Simulation summary

At the TASK level, a substitutional Nb impurity at the Ca site in sodalite-type C4A3 (1 out of 8) shows a calculated largest gap near EF of 3.218 eV and a calculated E_gap (HOMO-LUMO) of 1.966 eV.

According to rMS-RPBEl, the V-Mn-Mo compound V4MnMo3 (Im-3m) has a N(E) within ~0.4 eV of EF of 0.687 states/eV per atom.

At the PBEsol level, a neutral Co-site vacancy (next to 4 Co, 1 Ir and 7 Ni) in Ir-Co-Ni compound IrCo6Ni5 (Cmmm) (36-site supercell) shows a N(E) within ~0.4 eV of EF of 1.234 states/eV per atom, a spin polarization ratio near the Fermi energy of -47.33 %, a total spin magnetic moment of the cell of 39.27 μB and a largest local spin magnetic moment μ_spin of 1.765 μB.

At the AM05 level, MgZnTe2 (Pmn21) shows a volume per atom of 31 A^3/atom.

According to r2SCAN, a substitutional Mn impurity at the Ti site in titanium niobium sulfide (TiNb3S6) (P6_322) (1 out of 4) has a N(E) within ~0.4 eV of EF of 0.294 states/eV per atom, a spin polarization ratio near the Fermi energy of 71.27 %, a total spin magnetic moment of the cell of 7.346 μB and a largest local spin magnetic moment μ_spin of 4.306 μB.

At the HSE06 level, Ni5AlSeS (Cmcm) shows a calculated band gap of 0.0 eV.

According to HSE06, a substitutional Li impurity at the Cd site in barium cadmium antimonide (Ba2CdSb2) (Ibam) (doped with 10% lithium) has a calculated largest gap near EF of 0.787 eV and a calculated E_gap (HOMO-LUMO) of 0.000 eV.

According to HSE06, a (010) slab of Co-Pt-Cu compound Co2Pt2Cu (Imm2) (5.4 Å thick) has a net magnetization of 1.0 μB/atom.

According to r2SCAN, Sr2TaNO3 (Cmcm) (remark: doubtful) has an orientationally averaged effective hole mass (harmonic average) of 0.470 mₑ.

According to r2SCAN+SOC, a (100) slab of hafnium titanium carbide (HfTi2C) (Cmmm) (11.4 Å thick) has a workfunction of 4.1 eV.

According to LDA, Sc4Zn6SiGe (Fmm2) has a N(E) within ~0.4 eV of EF of 0.546 states/eV per atom.

According to r2SCAN+rVV10, a (001) slab of scandium titanium tin nitride (Sc2Ti2Sn2N) (I4/mmm) (22.1 Å thick) has a N(E) within ~0.2 eV of EF of 0.710 states/eV per atom.